Simulation summary

Q: What does BEEF-vdW give for monoclinic indium(I) selenide (C2/m, No. 12) (remark: doubtful: it includes the strain energy of another functional's geometry)?
A: The energy relative to the Pnnm structure is -47.05 meV/atom.